First-principles data

| formula | space group | system | functional | remark | ΔE_sub [eV] |
|---|---|---|---|---|---|
| La3AgO6 | P2/m, #10 | Lu_{La} (6-fold site), 1 of 12 replaced | r2SCAN meta-GGA | - | 0.11 |
| IrCo5 | P-62m, #189 | Zn_{Co} (next to 9 Co and 3 Ir), 1 of 30 replaced | DFT (PBEsol) | - | 0.04 |
| Hf3ZrRh2 | P4mm, #99 | W_{Zr}, 1 of 4 replaced | rMS-RPBEl | doubtful: it includes the strain energy of another functional's geometry | 1.15 |
| In4GaN5 | R3m | O substituting for N (site 5 of 5), 1 in 15 | HSE06 hybrid DFT | - | -2.13 |
| TlSe-type InGaSe2 | I4/mcm, #140 | Hg_{Ga}, 1 of 8 replaced | HSE06 hybrid DFT | doubtful: it includes the strain energy of another functional's geometry | 1.92 |
| TaNb5As2P4 | P1, #1 | Ti_{Ta}, 1 of 4 replaced | DFT (PBEsol) | - | -0.23 |
| Li2ThAs2 | P-3m1 | Se substituting for As, 1 in 18 | HSE06 hybrid DFT | doubtful: it includes the strain energy of another functional's geometry | -0.63 |
| Cu2MnGeS4 | I-42m, #121 | Hg_{Cu}, 1 of 8 replaced | DFT (PBEsol) | - | 1.05 |
| TaWMoP3 | R3 | Zr substituting for Ta, 1 in 4 | SevenNet-l3i5 (machine-learned potential) | - | -0.35 |
| Ga4PAs3 | P-4m2, #115 | Te_{P}, 1 of 4 replaced | DFT-LDA | doubtful: it includes the strain energy of another functional's geometry | 1.08 |
| chalcopyrite copper aluminum ditelluride | - | Rh_{Al}, 1 of 8 replaced | r2SCAN meta-GGA | doubtful | 1.62 |
| α2-trititanium aluminide | - | Sc_{Ti}, 1 of 18 replaced | HSE06 hybrid DFT | doubtful: it includes the strain energy of another functional's geometry | 0.47 |
| Mg2Sc2Ir4B | I4/mmm | Al substituting for Mg, 1 in 8 | PET-OMAD-S (machine-learned potential) | - | -0.84 |
| AgInSTe | I2_12_12_1, #24 | Al_{In}, 1 of 8 replaced | DFT (PBEsol) | - | -0.72 |
| Cu2ZnAlTe4 | I-42m, #121 | Cl_{Te}, 1 of 16 replaced | DFT (PBEsol) | - | -0.69 |
| Cd3SeTe2 | Cc, #9 | P_{Se}, 1 of 6 replaced | r2SCAN meta-GGA | - | 2.15 |
| Ba3Hf2ZrO9 | P-3m1, #164 | Ta_{Hf}, 1 of 6 replaced | HSE06 hybrid DFT | doubtful: it includes the strain energy of another functional's geometry | 3.33 |
| Sr2Ag5Al3 | C222 | Cd substituting for Ag (site 4 of 4), 1 in 15 | PET-OMat-S (machine-learned potential) | - | 0.03 |
| FeCo2Ga | Fm-3m | Na substituting for Fe, 1 in 8 | r2SCAN meta-GGA | - | 3.59 |
| niobium indium carbide MAX phase | - | Al_{In}, 1 of 8 replaced | DFT (PBEsol) | - | -0.14 |
| wurtz-stannite Ag2CdGeS4 | - | Mo_{Ag}, 1 of 8 replaced | HSE06 hybrid DFT | doubtful: it includes the strain energy of another functional's geometry | 2.64 |
| 211 MAX phase Ta2AlC | - | Sn_{Al}, 1 of 8 replaced | HSE06 hybrid DFT | - | 0.88 |
| orthorhombic copper germanate | - | Cl_{O} (3-fold site), 1 of 24 replaced | optB88-vdW | not the ground state; doubtful: it includes the strain energy of another functional's geometry | 0.82 |
| rock-salt SnTe | Fm-3m | Cl substituting for Te, 1 in 16 | DFT (PBEsol) | - | -0.08 |